First-principles data

crystal & symmetry & case & method & result \\
\hline
A15 V$_{3}$Au & No. 223 & aluminum substitutional on vanadium ($\mathrm{Al_{V}}$), 1 in 24 & DFT-r2SCAN & unit-cell edge length a 4.845 Å; mean distance between the dopant and its 14 nearest neighbours 2.836 Å; volumetric strain based on volume per atom 0.275 % \\
MgTiNi$_{2}$Sb$_{2}$ (magnesium titanium nickel antimonide) & No. 122 & cobalt substitutional on nickel ($\mathrm{Co_{Ni}}$), 1 in 8 & DFT-r2SCAN & unit-cell edge length a 5.958 Å; lattice parameter c 11.90 Å; mean distance between the dopant and its 8 nearest neighbours 2.560 Å; volumetric strain based on volume per atom -0.094 % \\